Computed values

| Crystal | Space group | System | Method | Result |
|---|---|---|---|---|
| hafnium titanium silicide (Hf2TiSi2) | P4/mbm | - | vdW-DF2 | near-Fermi-level density of states (DOS, window half-width ≈ 0.4 eV) 0.799 states/eV per atom |
| Ba2PtCuZn6 intermetallic | R-3m | - | DFT-r2SCAN | near-Fermi-level density of states (DOS, window half-width ≈ 0.4 eV) 0.482 states/eV per atom |
| Nb7AlB6 | P-1 | far pair | DFT-r2SCAN | near-Fermi-level density of states (DOS, window half-width ≈ 0.4 eV) 0.246 states/eV per atom |
| YPd5Sn intermetallic | P4/mmm | neutral V_Pd center (12-fold site), 28-atom cell | DFT-r2SCAN | near-Fermi-level density of states (DOS, window half-width ≈ 0.4 eV) 0.209 states/eV per atom |
| Pt3S2Se2Te2 | P3m1 | P_S center (site 2 of 2), 1 in 8 | DFT (LDA) | near-Fermi-level density of states (DOS, window half-width ≈ 0.4 eV) 0.314 states/eV per atom |
| TaCo2 intermetallic | Fd-3m | Hf_Ta center, 1 in 8 | DFT (LDA) | near-Fermi-level density of states (DOS, window half-width ≈ 0.4 eV) 1.390 states/eV per atom; electron spin polarization in an energy window around EF -8.02 %; max. atomic spin moment ms 0.270 μ_B |
| Sr2Pd4GeAs3 | P-4m2 | - | r²SCAN+SOC | near-Fermi-level density of states (DOS, window half-width ≈ 0.4 eV) 0.492 states/eV per atom |
| Sr2CaPd3Sb4 | P-4m2 | neutral Sb vacancy (site 3 of 3), 30-atom cell | r²SCAN+SOC | near-Fermi-level density of states (DOS, window half-width ≈ 0.4 eV) 0.406 states/eV per atom |